Calculated properties

crystal & symmetry & case & theory & remark & maximum zone-center phonon frequency (no LO-TO splitting) [cm-1] \\
\hline
Zn7S2Se2Te3 & C2/m & in the unit cell of Sn7S2Se2Te3 & GGA-PBEsol & without LO-TO splitting & 355 \\
HfTiVN3 (hafnium titanium vanadium nitride) & P3m1 & biaxially strained by -1.6% in the (0001) plane & PET-OMat-S (machine-learned potential) & without LO-TO splitting & 568 \\